Computed values

At the vdW-DF level, antiperovskite Mg₃NAs (at 5 GPa) shows a V/N of 15.0 Å^3/atom.